First-principles data

[DFT (r2SCAN)] K2SeS4 (P41212): average volume per atom = 30.5 Å³ per atom